formula & symmetry & system & theory & near-Fermi-level density of states (DOS, window half-width ≈ 0.2 eV) [states/eV per atom] \\
\hline
(010) monoclinic strontium lanthanum oxide SrLaO$_4$ surface & Cm & 4.1 Å thick layer & HISS & 0.647 \\